Formula	Symmetry	System	Method	Remark	Result
the reaction NH* + O* → OH* + N* on Mo/N-terminated β-Mo2N(001)	-	-	harmonic transition-state theory on rev-vdW-DF2	this method missed its lab check on barriers; the barrier may be too low, as DFT didn't follow the whole path; a much lower path may exist	log10 k<sub>fwd</sub> (s⁻¹ per site, unit coverages) at 200 °C -0.3; log10 k<sub>fwd</sub> (s⁻¹ per site, unit coverages) at 300 °C 1.9; log10 k<sub>fwd</sub> (s⁻¹ per site, unit coverages) at 400 °C 3.5; log10 of the reverse rate constant in s⁻¹ at 300 °C, per site at unit coverages 4.3
α-AlF<sub>3</sub>(01-12) plus one AlF<sub>3</sub> unit	-	reaction Al* + PMe3(g) → Al(PMe3)* at the added Al atom (originally bonded to 5 F), 1.92 nm² supercell	ωB97M-V//r²SCAN+rVV10	not checked against measurements; a state may be metastable	reaction energy of the ligand's uptake -0.92 eV
amorphous SiO<sub>2</sub> film surface with an areal OH density of 4.1/nm²	-	reaction O-H* + MoCl5 → O-MoCl4* + HCl at a full inhibitor layer of 2,2,6,6-tetramethyl-3,5-heptanedione (enol) (bound by Hthd + OH* → C11H19O2* + H2O; 1.4 per nm²), less one molecule per cell,, 1.45 nm² surface unit cell, gas-phase pressure of 10 Pa	transition-state theory on rev-vdW-DF2//r²SCAN+rVV10	not checked against measurements; from a constrained structure, not a true saddle; one patch of a glass that a learned potential made; the products lie above the transition state; the slab has a lower form; with estimated vibrations	log10(r<sub>net</sub> / s⁻¹) per site at 250 °C, competing reactions neglected 4.0; log10(r<sub>net</sub> / s⁻¹) per site at 400 °C, competing reactions neglected 3.6; log10(r<sub>net</sub> / s⁻¹) per site at 550 °C, competing reactions neglected 3.1
gas-phase reaction e + TeCl(SH) → SH⁺ + TeCl + 2e	-	-	CCSD(T)//ωB97X-D3(BJ)	not checked against measurements	reaction threshold energy from thermochemistry at 0 K 12.53 eV
an O vacancy near the interface of orthorhombic Hf0.5Zr0.5O2(100) on amorphous SiO2	-	1.8 Å into the amorphous SiO2 from interface 1, total charge 0, reaction: Si-Si + H2 → Si-H + H-Si	r²SCAN+rVV10	one path at one site in one model; the products have a lower arrangement; not checked against measurements	activation energy of the reverse reaction 1.99 eV; reaction energy 0.36 eV
a-InGaZnO<sub>4</sub> cooled at a rate of 3 × 10¹² K/s	-	Ga atom (bonded to 4 O; 3.55 Å from the defect) at an O vacancy holding one H (charge -1; as H on metal; the missing O was bonded to 3 In; nearest metals In at 1.6 Å, In at 2.1 Å, In at 2.2 Å, Ga at 2.9 Å and Ga at 3.5 Å)	r²SCAN	not checked against measurements; a learned potential made the glass; metals trap two of the electrons, and in HSE06 such forms are almost never as stable as charge +1; without the cell's charged background, about 0.2 eV higher per unit of positive charge; with the core hole its sign may differ	initial-state ΔBE(Ga 1s) vs. the Ga mean in the defect-free film -0.29 eV; ΔE<sub>B</sub>(Ga 1s, initial state) with respect to the same site in the defect-free cell 0.11 eV
dissociation of an isolated PtOCl₂ molecule into PtCl₂ and O⁻ upon capture of a free electron	-	-	ωB97M-V//ωB97X-D3(BJ)	not checked against measurements; a ground state's spin is unsure	reaction threshold energy from thermochemistry at 0 K 0.87 eV
monolayer In<sub>2</sub>Se<sub>3</sub> with the α-In<sub>2</sub>Se<sub>3</sub>-type structure	-	at -2% biaxial strain, uniform polarization reversal at fixed lattice, starting with the fourfold metal below and sixfold above, s is the path length over all atoms	r²SCAN+rVV10	not checked against measurements	height of the middle anion above the metals' mean at s = 0.4 Å 0.38 Å; height of the middle anion above the metals' mean at s = 0.76 Å 0.35 Å; height of the middle anion above the metals' mean at s = 1.15 Å 0.29 Å; height of the middle anion above the metals' mean at s = 1.59 Å 0.20 Å; height of the middle anion above the metals' mean at s = 1.98 Å 0.11 Å; height of the middle anion above the metals' mean at s = 2.5 Å 0.00 Å
the reaction SiCl2I2* → SiClI2* + Cl* on Si-terminated IrSi(011) (axes b < a < c)	-	-	harmonic transition-state theory on r²SCAN+rVV10//rev-vdW-DF2	the same calculation in rev-vdW-DF2 missed its lab check on barriers; only an estimate, as no saddle converged	decadic logarithm of the forward rate coefficient in s⁻¹ at 200 °C 4.5; decadic logarithm of the forward rate coefficient in s⁻¹ at 300 °C 6.0; decadic logarithm of the forward rate coefficient in s⁻¹ at 400 °C 7.2; log10 of the reverse rate constant in s⁻¹ at 300 °C, per site at unit coverages -11.7; reactive sticking coefficient at 300 °C (log10) -3.6
decomposition step of surface-bound cyclic C(CHCH)CHCHCHCH to cyclic C(CHCH)CCHCHCH plus adsorbed H on Rh(211)	-	-	harmonic transition-state theory on optB88-vdW//rev-vdW-DF2	the same calculation in rev-vdW-DF2 missed its lab check on barriers	decadic logarithm of the forward rate coefficient in s⁻¹ at 200 °C 7.4; decadic logarithm of the forward rate coefficient in s⁻¹ at 300 °C 8.5; decadic logarithm of the forward rate coefficient in s⁻¹ at 400 °C 9.2; log10 of the reverse rate constant in s⁻¹ at 300 °C, per site at unit coverages 7.1
gas-phase silylation Pt(MeCp)(CH3)3 + SiH2Cl2 → Pt(SiHCl2)(MeCp)(CH3)2 + CH4	-	-	ωB97M-V on a saddle from the learned potential OrbMol-v2	not checked against measurements; DFT didn't confirm this saddle	zero-point-exclusive TS energy relative to the reactants at infinite separation (S = 0 path, elementary step 1 of 2) 128.0 kJ mol⁻¹
Ru/β-Si<sub>3</sub>N<sub>4</sub>(0001) (single adatom, clean surface)	-	-	PBEsol	the same calculation in r2SCAN+rVV10 missed its lab check on barriers; assumes that the spin changes freely along the path; the surface is metastable, as it has a lower form	adatom migration barrier for hopping in the most favorable direction 2.361 eV
intralayer S_i in freestanding 1L-WS<sub>2</sub> (2H, biaxial strain ε = −2%)	-	-	HSE06	a further charge may be stable	thermodynamically stable charge state with the Fermi level at mid-gap 0.00 e; maximum stable charge state 1 e; lowest stable charge state -1 e
excess Bi atom dissolved in fluorosilicate glass (SiOF) at 7% F	-	midgap Fermi level	r²SCAN	not checked against measurements; the glass is a bond-switching model	thermodynamically stable charge state 0.00 e
AlN	P63mc	wurtzite structure, in tension along [2-1-13], other stresses relaxed	r²SCAN	-	bond distance r_Al–N (bond with the largest elongation, ε<sub>tensile</sub> = 25%) 2.157 Å; bond distance r_Al–N (bond with the largest elongation, ε<sub>tensile</sub> = 26.2%) 2.184 Å
gas-phase ion-pair formation e⁻ + dmap → (CH3)2NCH2CHCH3⁺ (rearranged) + O⁻ + e⁻	-	parent molecule: 1-dimethylamino-2-propoxyl radical	B2GP-PLYP-D3(BJ)//ωB97X-D3(BJ)	not checked against measurements	reaction threshold energy from thermochemistry at 0 K 7.20 eV